Calculated properties

K2P3 [Fmmm] was studied in r2SCAN+rVV10, where its D_calc equals 2.03 g/cm3, its formation energy with respect to competing phases equals -34 meV/atom and its crystal binding energy relative to isolated atoms equals 3.06 eV atom⁻¹. RbOH [P4mm] was studied in r2SCAN+rVV10, where its D_calc equals 3.85 g/cm3, its formation energy with respect to competing phases equals 46 meV/atom and its crystal binding energy relative to isolated atoms equals 3.41 eV atom⁻¹. Experimentally, RbOH (P21/m) has a density of 3.203 g/cm³ (284 K). Bi2AuTm3La3 [P-62m] was studied in r²SCAN, where its ΔH_f equals -0.81 eV atom⁻¹. Nb2OsK3O9 [P-3m1] was studied in r²SCAN, where its mean atomic volume equals 12.4 A^3/atom. Within rev-vdW-DF2, Cs2Se [P4/mmm] is found to have a D_calc of 3.88 g/cm3 and a formation energy with respect to competing phases of 96 meV/atom. In the lab, Cs2Se (phase not stated) shows a density of 4.39 g/cm³ (pycnometric). NiFeAs2 [Pmc21] (NM calculation) was studied in r²SCAN, where its ΔH_f equals -0.11 eV atom⁻¹. RhFeCrGe [I-4m2] was studied in r²SCAN, where its D_calc equals 8.86 g/cm3, its formation energy with respect to competing phases equals 151 meV/atom, its crystal binding energy relative to isolated atoms equals 4.50 eV atom⁻¹ and its DOS(E_F) equals 0.47 per eV per atom. Within r2SCAN+rVV10, KF2 [I4/mmm] is found to have a shear modulus G of 12 GPa and a tensile modulus of 31 GPa.